| compound | space group | theory | result |
|---|---|---|---|
| SrCuSb | No. 109 | r2SCAN+rVV10 | Cu NQCC (absolute value) 47.0 MHz; highest nuclear quadrupole resonance frequency of copper 23.5 MHz; principal component of the electric field gradient at the antimony site -10.1 ×10²¹ V/m²; electric field gradient asymmetry η at the antimony nucleus 0.04; Sb NQCC (absolute value) 132 MHz; highest nuclear quadrupole resonance frequency of antimony 39.6 MHz |
| Sc3PdCu2In3 | No. 189 | r²SCAN | Pd NQCC (absolute value) 101 MHz; highest nuclear quadrupole resonance frequency of palladium 30.3 MHz; principal component of the electric field gradient at the copper site 3.44 ×10²¹ V/m²; electric field gradient asymmetry η at the copper nucleus 0.00; Cu NQCC (absolute value) 18.3 MHz; highest nuclear quadrupole resonance frequency of copper 9.14 MHz |
| SrBeNpN3 | No. 11 | r²SCAN | Be NQCC (absolute value) 0.794 MHz; highest nuclear quadrupole resonance frequency of beryllium 0.398 MHz |
| Sr3PdGa3Ge2 | No. 189 | r²SCAN | Pd NQCC (absolute value) 73.8 MHz; highest nuclear quadrupole resonance frequency of palladium 22.1 MHz; principal component of the electric field gradient at the gallium site -5.33 ×10²¹ V/m²; electric field gradient asymmetry η at the gallium nucleus 0.16; Ga NQCC (absolute value) 22.0 MHz; highest nuclear quadrupole resonance frequency of gallium 11.1 MHz |